Computed values

## stannite copper cadmium germanium selenide (space group No. 121)
HSE06 results
calculated VBM–CBM gap: 0.87 eV
measured: band gap 1.29 eV (stannite, 300 K, indirect)